DFT results

Calculations on Co on Zr's site in free-standing monolayer 1T-ZrS2 with r²SCAN+rVV10 with spin–orbit coupling (remark: such values missed their lab check) yield a (0/1-) charge transition level above the VBM of 0.44 eV, a (0/1-) charge transition level below the CBM of 1.05 eV, a charge-state transition energy E(0/-1) on the absolute vacuum scale of -6.32 eV, a (1-/2-) charge transition level above the VBM of 1.46 eV, a (1-/2-) charge transition level below the CBM of 0.03 eV and a charge-state transition energy E(-1/-2) on the absolute vacuum scale of -5.30 eV.
Calculations on the point defect Cr_Cd in CdTe with DD-RSH-CAM (remark: spin-orbit coupling matters here, and is left out; may be too deep; less sure for a partly filled d or f shell; this method missed its lab check) yield a (0/1-) charge transition level above the VBM of 1.77 eV and a (0/1-) charge transition level below the CBM of 0.20 eV. Experiment gives CdTe (F-43m) a defect level above the valence band of 1.3 eV (for Cr, single acceptor (0/-)).
With HSE06, we obtain for C on N's site next to Sc on Al's site in wurtzite AlN (P63mc) (in its lowest form at each charge) (remark: the pair may not be bound; not checked against measurements) a (0/1-) charge transition level above the VBM of 2.16 eV, a pressure coefficient of the (0/-1) charge transition level with respect to the valence band edge of 5 meV/GPa and a rate of change with pressure of EC − ET for the (0/-1) level of 39 meV/GPa.
With r²SCAN, we obtain for the Sc_Hf-V_O associate in m-HfO₂ (most favourable atomic arrangement for each defect charge) (remark: its two charges lie on unlike sites or axes; not checked against measurements) a (0/1-) charge transition level above the VBM of 3.79 eV, a pressure coefficient of the (0/-1) charge transition level with respect to the valence band edge of 5 meV/GPa and a rate of change with pressure of EC − ET for the (0/-1) level of 0 meV/GPa.
With HSE06, we obtain for the point defect Ptᵢ in ordered Mg₀.₅Zn₀.₅Se (P-4m2) (alloy with ordered site occupancies) (remark: a lower state may be missing; spin-orbit coupling matters here, and is left out; less sure for a partly filled d or f shell; a charge may not be stable; the host's gap may be too narrow; this method missed its lab check) a (2+/1+) charge transition level above the VBM of 0.51 eV, a (2+/1+) charge transition level below the CBM of 2.43 eV, a (1+/0) charge transition level above the VBM of 0.70 eV and a (1+/0) charge transition level below the CBM of 2.24 eV.
Calculations on the point defect B_Ga in β-Ga₂O₃ (C2/m) (at the 4i position with 4 O nearest neighbours at 1.85 Å on average) with r²SCAN with HSE06 band edges + a polaron self-interaction correction (remark: the host's gap may be too narrow) yield a (1+/0) charge transition level above the VBM of 1.15 eV.
With HSE06, we obtain for Si on Al's site next to Zr on Al's site in alpha-Al2O3 (R-3c) (in its lowest form at each charge) (remark: not checked against measurements) a (0/2-) charge transition level above the VBM of 7.37 eV, a pressure coefficient of the (0/-2) charge transition level with respect to the valence band edge of 31 meV/GPa and a rate of change with pressure of EC − ET for the (0/-2) level of 20 meV/GPa.
With r²SCAN, we obtain for the point defect Au_In in InP (most favourable atomic arrangement for each defect charge) (remark: the spin is unsure) a (0/1-) charge transition level above the VBM of 0.34 eV, a pressure coefficient of the (0/-1) charge transition level with respect to the valence band edge of 0 meV/GPa and a rate of change with pressure of EC − ET for the (0/-1) level of 86 meV/GPa.
With HSE06, we obtain for B on C's site next to S on C's site in C (Fd-3m) (in its lowest form at each charge) a (0/1-) charge transition level above the VBM of 4.81 eV, a pressure coefficient of the (0/-1) charge transition level with respect to the valence band edge of 5 meV/GPa and a rate of change with pressure of EC − ET for the (0/-1) level of 1 meV/GPa.
With HSE06, we obtain for O on Sb's site in Al2SbAs (P-4m2) (an ordered alloy) (remark: spin-orbit coupling matters here, and is left out; this method missed its lab check) a (1+/1-) charge transition level above the VBM of 0.54 eV and a (1+/1-) charge transition level below the CBM of 0.80 eV.
Calculations on Pt_ads on free-standing monolayer penta-PdSe₂ with dielectric-dependent range-separated hybrid r²SCAN (remark: the same atoms are lower as another defect; such values missed their lab check) yield a (1+/0) charge transition level above the VBM of 0.45 eV, a (1+/0) charge transition level below the CBM of 2.35 eV, a charge-state transition energy E(+1/0) on the absolute vacuum scale of -5.85 eV, a (0/1-) charge transition level above the VBM of 1.75 eV, a (0/1-) charge transition level below the CBM of 1.05 eV and a charge-state transition energy E(0/-1) on the absolute vacuum scale of -4.55 eV.
With HSE06, we obtain for W on Al's site in InAl3As4 (P-43m) (an ordered alloy) (remark: spin-orbit coupling matters here, and is left out; less sure for a partly filled d or f shell; a charge may not be stable) a (2+/1+) charge transition level above the VBM of 0.02 eV and a (2+/1+) charge transition level below the CBM of 2.13 eV.
Calculations on a vanadium dopant on a Ti site in rutile TiO₂ (total spin moment of 0 μB in the +1 charge state and 1 μB in the 0 charge state) with HSE06 (remark: depends on the cell's size) yield a (1+/0) charge transition level above the VBM of 1.66 eV and a (1+/0) charge transition level below the CBM of 1.76 eV.
With DD-r²SCAN, we obtain for the Si_Zr-Ti_Zr associate in monoclinic ZrO₂ (most favourable atomic arrangement for each defect charge) (remark: not checked against measurements) a (0/1-) charge transition level above the VBM of 3.96 eV, a pressure coefficient of the (0/-1) charge transition level with respect to the valence band edge of 24 meV/GPa and a rate of change with pressure of EC − ET for the (0/-1) level of -22 meV/GPa.
With r²SCAN with HSE06 band edges, we obtain for Fe on C's site in Si2CN4 (Aea2) (remark: less sure for a partly filled d or f shell; the host's gap may be too narrow; this method missed its lab check) a (1+/0) charge transition level above the VBM of 1.31 eV, a (1+/0) charge transition level below the CBM of 4.46 eV, a (0/1-) charge transition level above the VBM of 3.24 eV, a (0/1-) charge transition level below the CBM of 2.53 eV, a (1-/2-) charge transition level above the VBM of 4.23 eV and a (1-/2-) charge transition level below the CBM of 1.54 eV.
With HSE06, we obtain for the Al_Si-C_Si associate in α-quartz SiO₂ (total spin moment of 1 μB in the 0 charge state and 0 μB in the -1 charge state) a (0/1-) charge transition level above the VBM of 2.04 eV and a (0/1-) charge transition level below the CBM of 5.78 eV.